Calculated properties

formula & space group & case & theory & remark & result \\
\hline
aluminium nitride (AlN) & - & Cd substitutional on Al, μ$_{tot}$(q = 0) = 1 μB, μ$_{tot}$(q = -1) = 0 μB & HISS & such values missed their lab check & relaxation energy (charge 0, from the geometry of charge -1) 0.67 eV; Huang Rhys factor (charge 0, from the geometry of charge -1) 14; effective phonon energy (charge 0, along the 0/-1 configuration coordinate) 38 meV; relaxation energy (charge -1, from the geometry of charge 0) 0.77 eV; Huang Rhys factor (charge -1, from the geometry of charge 0) 15; effective phonon energy (charge -1, along the 0/-1 configuration coordinate) 43 meV \\
bixbyite diindium trioxide & - & Be substitutional on In, indium site having 6 oxygen neighbours, mean distance 2.19 Å, excess of spin-up over spin-down worth 1 μB at charge 0 and 0 μB at charge -1 & HISS & the same atoms are lower as another defect; such values missed their lab check & relaxation energy (charge 0, from the geometry of charge -1) 1.22 eV; Huang Rhys factor (charge 0, from the geometry of charge -1) 39; effective phonon energy (charge 0, along the 0/-1 configuration coordinate) 28 meV; relaxation energy (charge -1, from the geometry of charge 0) 1.30 eV; Huang Rhys factor (charge -1, from the geometry of charge 0) 38; effective phonon energy (charge -1, along the 0/-1 configuration coordinate) 31 meV \\
monoclinic HfO2 & P21/c & Si on Hf's site, net spin 0 μB at charge 0 and 1 μB at charge -1, in a metastable form at charge 0 & DD-r²SCAN & such values missed their lab check & relaxation energy (charge 0, from the geometry of charge -1) 2.15 eV \\
InGaZnO4 & P2/m & Sb on Ga's site, with its cations ordered, net spin 1 μB at charge +1 and 0 μB at charge 0 & r2SCAN & one charge is never the lowest (negative U); from an extrapolated curve; such values missed their lab check & relaxation energy (charge 0, from the geometry of charge +1) 0.76 eV; Huang Rhys factor (charge 0, from the geometry of charge +1) 26 \\
zinc-blende GaP & F-43m & Au on Ga's site, net spin 3 μB at charge +1 and 2 μB at charge 0 & HISS & the spin is unsure; such values missed their lab check & relaxation energy (charge +1, from the geometry of charge 0) 0.18 eV; Huang Rhys factor (charge +1, from the geometry of charge 0) 11; effective phonon energy (charge +1, along the +1/0 configuration coordinate) 14 meV; relaxation energy (charge 0, from the geometry of charge +1) 0.18 eV; Huang Rhys factor (charge 0, from the geometry of charge +1) 11; effective phonon energy (charge 0, along the +1/0 configuration coordinate) 15 meV \\
diamond (carbon) & - & vacancy, spin magnetic moments of 2 and 3 μB in charge states 0 and -1, respectively, metastable in charge state 0 & r2SCAN & such values missed their lab check & relaxation energy (charge 0, from the geometry of charge -1) 0.11 eV; Huang Rhys factor (charge 0, from the geometry of charge -1) 1.4; effective phonon energy (charge 0, along the 0/-1 configuration coordinate) 79 meV; relaxation energy (charge -1, from the geometry of charge 0) 0.10 eV; Huang Rhys factor (charge -1, from the geometry of charge 0) 1.3; effective phonon energy (charge -1, along the 0/-1 configuration coordinate) 76 meV \\
gallium mononitride (GaN) & - & Ca substitutional on Ga complexed with the N vacancy, μ$_{tot}$(q = +2) = 0 μB, μ$_{tot}$(q = +1) = 1 μB & HSE06 & such values missed their lab check & relaxation energy (charge +2, from the geometry of charge +1) 0.82 eV; Huang Rhys factor (charge +2, from the geometry of charge +1) 37; effective phonon energy (charge +2, along the +2/+1 configuration coordinate) 19 meV; relaxation energy (charge +1, from the geometry of charge +2) 0.91 eV; Huang Rhys factor (charge +1, from the geometry of charge +2) 38; effective phonon energy (charge +1, along the +2/+1 configuration coordinate) 21 meV \\
alpha-quartz SiO2 & P3221 & Mg on Si's site next to interstitial H, net spin 0 μB at charge +1 and 1 μB at charge 0, in a metastable form at charge +1 & r2SCAN & it has rearranged away from the named sites; from an extrapolated curve; such values missed their lab check & relaxation energy (charge +1, from the geometry of charge 0) 2.08 eV \\
elemental silicon (Si) & - & interstitial Ta atom, μ$_{tot}$(q = 0) = 1 μB, μ$_{tot}$(q = -1) = 0 μB & r2SCAN & such values missed their lab check & relaxation energy (charge 0, from the geometry of charge -1) 0.07 eV; Huang Rhys factor (charge 0, from the geometry of charge -1) 2.7; effective phonon energy (charge 0, along the 0/-1 configuration coordinate) 24 meV; relaxation energy (charge -1, from the geometry of charge 0) 0.06 eV; Huang Rhys factor (charge -1, from the geometry of charge 0) 2.4; effective phonon energy (charge -1, along the 0/-1 configuration coordinate) 25 meV \\
monoclinic ordered Hf$_{0.5}$Zr$_{0.5}$O$_{2}$ & Pc & W substitutional on Hf, μ$_{tot}$(q = +1) = 1 μB, μ$_{tot}$(q = 0) = 2 μB & HSE06 & such values missed their lab check & relaxation energy (charge +1, from the geometry of charge 0) 0.94 eV; Huang Rhys factor (charge +1, from the geometry of charge 0) 17; effective phonon energy (charge +1, along the +1/0 configuration coordinate) 48 meV; relaxation energy (charge 0, from the geometry of charge +1) 0.94 eV; Huang Rhys factor (charge 0, from the geometry of charge +1) 18; effective phonon energy (charge 0, along the +1/0 configuration coordinate) 47 meV \\
β-trisilicon tetranitride & P6$_{3}$/m & P substitutional on Si, μ$_{tot}$(q = -1) = 0 μB, μ$_{tot}$(q = -2) = 1 μB & HISS & it has rearranged away from the named sites; one charge is never the lowest (negative U); such values missed their lab check & relaxation energy (charge -1, from the geometry of charge -2) 2.36 eV; Huang Rhys factor (charge -1, from the geometry of charge -2) 31; effective phonon energy (charge -1, along the -1/-2 configuration coordinate) 72 meV; effective phonon energy (charge -2, along the -1/-2 configuration coordinate) 38 meV; emission width at 0 K (hole capture at charge -2) 0.67 eV \\
beta-gallium sesquioxide & - & Ga vacancy, Ga site surrounded by 4 O atoms averaging 1.84 Å away, m$_{tot}$(q = -1) = 2 μB, m$_{tot}$(q = -2) = 1 μB, q = -2 not in its ground-state configuration & HSE06 & one charge is never the lowest (negative U); such values missed their lab check & relaxation energy (charge -1, from the geometry of charge -2) 1.24 eV; Huang Rhys factor (charge -1, from the geometry of charge -2) 30; effective phonon energy (charge -1, along the -1/-2 configuration coordinate) 35 meV; relaxation energy (charge -2, from the geometry of charge -1) 1.25 eV; Huang Rhys factor (charge -2, from the geometry of charge -1) 28; effective phonon energy (charge -2, along the -1/-2 configuration coordinate) 39 meV \\